Computed values

Q: What does r2SCAN give for lithium niobium oxide (LiNbO3) in R3c (structure type LiNbO3, shear plane (0001), shear direction [1-100], other σij = 0) (remark: not checked against measurements)?
A: The engineering shear strain γm corresponding to the stress maximum is 15.8 %.